Simulation summary

Compound & Symmetry & Method & Density of states at the Fermi energy including spin-orbit interaction [per eV per atom] \\
\hline
Sc2AuAlC & P4/mmm & DFT-r2SCAN & 0.50 \\
LiMgPtSn & F-43m & DFT-r2SCAN & 0.25 \\